Calculations on a (100)-oriented surface of Nd4Ni3Ga [Pmm2] (slab: large) with RPBE yield an adsorption energy of O by RPBE of -2.61 eV.
Calculations on GdHI2 [P63/mmc] with r²SCAN+rVV10 yield a formation energy of -1.39 eV/atom.